Formula & Space group & System & Theory & Remark & Result \\
\hline
first TS in the Si-O bond-breaking reaction of H$_2$F$_3$⁻(aq) with the SiO$_2$ model cluster SiF$_3$-OSiH$_3$ & - & 3 further explicit waters, etchant at 1 mol/L, associative path; at this point: Si-F forms & ωB97M-V/SMD//B3LYP-D4 & - & Si–O(leaving group) Wiberg bond index 0.78; q$_{IAO}$(central Si) 2.09 e; IAO atomic charge on the departing O atom -1.02 e; forming-bond Si–F Wiberg index 0.16 \\
threefold-coordinated Si atom bonded to two Si and one O, close to the interface of HfO$_2$/SiO$_2$ on Si(001) & - & 0.6 Å into the Si from interface 1, the upper (001) face of Si against SiO2, total charge 0, reaction: Si-H → bare Si + H in a nearby bond & RPBE & one path at one site in one model; the same calculation in HSE06 missed its lab check & forward reaction barrier 2.85 eV \\
non-crystalline In-Ga oxide of metal composition In:Ga = 1:1 & - & In atom (neighbours O at 2.12, 2.13, 2.15, 2.22 and 2.26 Å; H at 1.83 Å; nearest metal Ga at 3.06 Å; 1.83 Å from the defect) at interstitial H (charge -1; as H on metal; nearest metals In at 1.8 Å, Ga at 2.3 Å, Ga at 2.9 Å, In at 3.0 Å and Ga at 3.2 Å) & HSE06 on r2SCAN geometries & such values missed their lab check, which had only other elements; a learned potential made the glass; usually not the lowest form at this charge & indium-115 quadrupolar coupling C_Q -184 MHz; EFG asymmetry parameter η 0.41 \\
O vacancy in the vicinity of the a-In$_2$O$_3$/a-HfO$_2$ interface & - & 6.5 Å into the amorphous In2O3 from interface 2, at a site bonded to 4 In, Fermi level at the VBM of amorphous In2O3, against O2 molecules & HISS & one site in one model; not converged with the cell's size; a lower structure may be missing; not checked against measurements & defect formation energy E$_f$ for q = +2 -2.26 eV \\
LaPdSn2 & Cmcm & r2SCAN structure, axes a < c < b & DFT (PBEsol) & - & areal ballistic conductance for transport normal to the (001) plane 0.467 ×10¹⁵ S/m²; areal ballistic conductance for transport normal to the (100) plane 0.431 ×10¹⁵ S/m²; areal ballistic conductance for transport normal to the (010) plane 0.286 ×10¹⁵ S/m²; areal ballistic conductance for transport normal to the (110) plane 0.428 ×10¹⁵ S/m²; areal ballistic conductance for transport normal to the (101) plane 0.437 ×10¹⁵ S/m²; areal ballistic conductance for transport normal to the (011) plane 0.460 ×10¹⁵ S/m² \\
Ge-H cleavage in Ge(GeH$_3$)$_2$F-H by F⁻ (Ge cluster model, aqueous) & - & 3 further explicit waters, etchant at 1 mol/L, associative path & ωB97M-V/C-PCM//B3LYP-D4 & this method missed its lab check & G$_{rel}$ of the reactant complex (RC) at 25 °C, with the infinitely separated reactants set to zero 29.3 kJ mol⁻¹; Gibbs energy of the addition intermediate at 25 °C measured from the isolated reactants 13.1 kJ mol⁻¹; G(TS2) − G(separated reactants) for the Ge–H bond-breaking and H-transfer step at 25 °C 156.5 kJ mol⁻¹ \\
Si(100) 2×1 with both atoms of every dimer bearing one H & - & etch step (*O)(*Si)(*SiH)SiF + HF(g) → (*O)(*SiH)SiF2 + *SiH (HF breaking the Si-Si back bond; O inserted in one of its back bonds), 1.18 nm² cell & transition-state theory on r2SCAN+rVV10 & this method missed its lab check on barriers & log10 of the reaction rate per free site (s⁻¹) from the gas at 1 Torr and 25 °C -16.2; log10 of the reaction rate per free site (s⁻¹) from the gas at 1 Torr and 250 °C -7.9; log10 of the reaction rate per free site (s⁻¹) from the gas at 1 Torr and 600 °C -3.4; log10 of the unimolecular rate constant in s⁻¹ at 25 °C, adsorbed state to transition state -12.8; log10 of the unimolecular rate constant in s⁻¹ at 250 °C, adsorbed state to transition state -1.9; log10 of the unimolecular rate constant in s⁻¹ at 600 °C, adsorbed state to transition state 3.8 \\
Cl-doped In$_2$O$_3$ (Ia-3, 9.5×10²⁰ cm⁻³, 2.08% of O sites substituted) & - & periodic array of neutral dopants, at the undoped r2SCAN lattice, no spin-orbit coupling & HSE06 on r2SCAN geometries & not checked against measurements & cell volume times rms matrix element of the dopant potential between conduction states separated by 0.62 Å⁻¹ and lying 1.21 eV from the band edge 17 eV Å³ \\
N-terminated rock-salt TiN(111) barrier layer of 7 atomic planes between fcc Rh(111) leads & - & listed from the bottom up, matched at 9:7:9 surface cells, strained by up to 1.2%, each crystal's close-packed rows turned from the last one's by 19° then 19°, the two leads twinned & r2SCAN meta-GGA & an idealized interface & net Bader charge per unit area of the lower Rh 3.1 e/nm²; TiN net Bader charge per unit interface area -6.1 e/nm²; electrons lost per unit area by the upper Rh (Bader analysis, negative if gained) 3.1 e/nm² \\
gaseous ZnCl(NH2)⁺ & - & doublet, cation of: amidochlorozinc & ωB97X-D3(BJ) & - & Zn-Cl internuclear distance 2.040 Å; Zn-N internuclear distance 1.943 Å; Cl-Zn-N bond angle 180 ° \\
Ne–S pair (neutral atoms, isolated) & - & lowest electronic state found, classical scattering by the repulsive part of the potential, by centre-of-mass energy & scalar-relativistic PBE0 & not checked against measurements & elastic momentum-transfer cross section Q$_m$ at 100 eV 2.22 Å²; elastic momentum-transfer cross section Q$_m$ at 300 eV 1.29 Å²; elastic momentum-transfer cross section Q$_m$ at 1000 eV 0.574 Å²; elastic momentum-transfer cross section Q$_m$ at 3000 eV 0.228 Å² \\
phosphorus at the coincidence-lattice interface of molybdenum (110) with the oxygen-terminated (0001) face of α-quartz SiO$_2$ & - & one solute atom per 1.19 nm², matched at 17:6 surface cells, rotated by 4.7°, SiO2 strained by -0.9% and -4.3% & r2SCAN meta-GGA & this method missed its lab check; an idealized interface, with no sites tried inside the SiO2; the partner has distorted; the conductor would break within itself first; the fracture surfaces are metastable; the bare oxygen-rich face may have a lower form & Δ(2γ_int) per solute atom in the Rice-Wang model, solute on the Mo fracture surface (negative = embrittling) -2.01 eV; change in ideal work of separation per area, solute remaining on the Mo surface -0.27 J/m² \\
bixbyite In$_2$O$_3$ & Ia$\bar{3}$ & Br$_{O}$ center, charge +3 & r2SCAN meta-GGA & such values missed their lab check, which had only other elements & initial-state ΔBE(In 3d) vs. defect-free crystal (single atom at r = 3.6 Å from defect center) 0.95 eV \\
Tl interstitial in a-InGaZnO$_4$ & - & mean over cells' lowest sites & r2SCAN meta-GGA & not checked against measurements; a learned potential made the glass; charge or spin leaves the guest in some cells; a charge between them is left out, as it didn't stay on the guest & trap level E$_t$ − E$_v$ (3+/+) 0.57 eV \\
gas-phase dissociative electron attachment e⁻ + TaCl2(OEt) → TaCl(OEt)⁻ + Cl & - & - & B2GP-PLYP-D3(BJ)//ωB97X-D3(BJ) & not checked against measurements; a ground state's spin is unsure & thermodynamic threshold energy at 0 K 3.93 eV \\
clean C54 TiSi$_2$(001) surface & - & C atom (bonded to O and 2 C, and to Si of the surface) of intact adsorbed acetone, coverage 0.64 per nm² & r2SCAN on r2SCAN+rVV10 geometries & the thin slab distorts; the surface is metastable, as it has a lower form & ground-state QTAIM charge of C -0.10 e; q$_{Bader}$(C) with the core hole (hole charge included) -0.78 e; increase in the adsorbate's Bader electron population with the core hole (an overestimate of the charge transfer) 0.49 \\